Computed values

binary-encounter-Bethe (BEB) theory on G0W0 levels//ωB97X-D3(BJ) gives gaseous PH(OMe) (name: hydrido(methoxo)phosphorus) (remark: not checked against measurements) an electron impact energy at maximum σ_ion of 72 eV.
r²SCAN predicts that an O atom (bonded to 2 In and 2 Ga; 2.91 Å from the defect) at interstitial H (charge +1; as a hydroxyl; nearest metals In at 2.5 Å, In at 2.6 Å, In at 2.8 Å, Ga at 2.9 Å and In at 3.0 Å) in a-In-Ga-O (cation ratio In:Ga = 2:1) (remark: such values missed their lab check; a learned potential made the glass; includes a lasting rearrangement of the glass) has a ¹⁷O quadrupole coupling constant (C_Q) of 2.13 MHz and an electric-field-gradient (EFG) asymmetry η of 0.28.
G0W0@ωB97X-D3(BJ)//ωB97X-D3(BJ) gives gaseous RuBr(CO)2 (name: bromodicarbonylruthenium) (remark: not checked against measurements) an E_B of occupied level 7 (numbered from the HOMO, degenerate levels grouped) of 10.8 eV, an E_B of occupied level 8 (numbered from the HOMO, degenerate levels grouped) of 11.0 eV, an E_B of occupied level 9 (numbered from the HOMO, degenerate levels grouped) of 11.3 eV, an E_B of occupied level 10 (numbered from the HOMO, degenerate levels grouped) of 11.7 eV, an E_B of occupied level 11 (numbered from the HOMO, degenerate levels grouped) of 11.9 eV and an E_B of occupied level 12 (numbered from the HOMO, degenerate levels grouped) of 16.2 eV.
r2SCAN+rVV10 predicts that O/Ir(100) with 6.8 O atoms nm⁻² adsorbed on the originally clean surface (1.18 nm^2 surface supercell) has a ⟨q_Bader⟩, added O, CN_Ir = 2 of -0.75 e and a d(O-Ir), mean for added O bonded to 2 Ir of 1.906 angstrom.
PBEsol gives an ordered alloy with Y on 1 of 16 Mo sites in Mo [Im-3m] (neutral Mo15Y cell of symmetry Pm-3m, in tension along [100], other stresses relaxed) (remark: not checked against measurements; earlier instabilities weren't tested) an ideal tensile strength (first maximum of the true stress) of 24.6 GPa, an engineering strain corresponding to the ideal tensile strength of 12.5 % and an ideal tensile strength change (σ_alloy − σ_host)/σ_host of -18.4 %.
PBE0-D3(BJ)/SMD//B3LYP-D4 gives the NH3-assisted Ge-Si hydrolysis step in aqueous etching of SiGe (modeled by the GeH(OH)2-SiH3 cluster) (3 additional explicit water molecules, 1 M etchant, associative mechanism) (remark: this method missed its lab check; ωB97M-V's barriers for Ge and SiGe are far above those from measured etch rates) a ΔG‡(25 °C, largest rise from reactants or any earlier minimum) of 114.0 kJ/mol and a lg(k/s⁻¹) per bond from Eyring theory at 25 °C and c(etchant) = 1 mol/L of -7.2.
r2SCAN molecular dynamics gives one impact of a neutral 15 eV Ar atom on restructured form of amorphous Al2O3 with F (incident along the surface normal, impact point 0.1 Å from the centre of the widest gap among the topmost atoms, path 0.39 Å from Al at 1.4 Å below the top and 1.55 Å from O at 0.9 Å below the top, substrate at 0 K, depths relative to the highest host atom, positive downward) (remark: one trajectory, not a mean; a learned potential made the glass) an instantaneous slab kinetic energy (t = 71.8 fs) of 5.41 eV, an instantaneous slab kinetic energy (t = 92.3 fs) of 4.75 eV, an instantaneous slab kinetic energy (t = 114.8 fs) of 5.62 eV, an instantaneous slab kinetic energy (t = 154.9 fs) of 5.29 eV and an instantaneous slab kinetic energy (t = 196.8 fs) of 5.03 eV.
r²SCAN gives diffusion of the substitutional W–Rh-vacancy pair along the Σ3 (112)[1-10] STGB of CsCl-type RhAl (remark: not checked against measurements) an energy barrier to migration along [1-10] of 3.74 eV.
DD-PBE0 on HSE06 geometries gives a barium-on-hafnium substitution neighboring a fluorine-on-oxygen substitution in m-HfO2 (charge 0, spin 1/2, on the O site with 3 Hf at a mean 2.08 Å, about C1 symmetry, nucleus: F with 2 Hf at 2.06 to 2.19 Å and 1 Ba at 2.40 Å, part of the defect, 4.95 Å from the atom with the most spin) (remark: this charge is never the stable one) an a_iso(¹⁹F) of -0.02 MHz, an anisotropic ¹⁹F hyperfine constant b (A∥ = a + 2b) of 1.19 MHz and a spin-up minus spin-down electron count in the atom's Voronoi cell of 0.000 electrons.
r2SCAN+rVV10//rev-vdW-DF2 predicts that SiH4 adsorbate on the Si-terminated (011) surface of PtSi (axis setting b < a < c) precovered with 17.7 Pt atoms per nm² (cell cross-section 1.58 nm^2) (remark: the same calculation in rev-vdW-DF2 missed its lab check on clean surfaces; an adsorbed state may be short-lived; it may split as it lands) has an E_ad (negative = bound) of -0.34 eV and a coverage-induced change in adsorption energy from the clean surface (positive if weaker) of -0.11 eV.
r2SCAN+rVV10 gives Mg-Si co-doped h-BN-like AlN (16.7% Mg, 16.7% Si of cation sites), constrained to be planar (lattice-matched in plane to wurtzite (0001), biaxially strained by -1%, one SQS supercell (Al32Mg8Si8N48)) (remark: not checked against measurements) a lattice parameter a of 3.085 angstrom and a unit-cell edge c of 4.543 angstrom.
HSE06 on r2SCAN+rVV10 geometries gives selenium-substituted monoclinic Hf0.5Zr0.5O2, space group P21/c, with Se on 3.12% of anion sites (fully relaxed, single Hf16Zr16O62Se2 SQS) (remark: not checked against measurements) a ΔE_HOMO relative to the polar Pca2_1 phase, aligned at the anions of -0.02 eV and an E_CBM − E_CBM(polar Pca21 phase), aligned at the anions of -0.06 eV.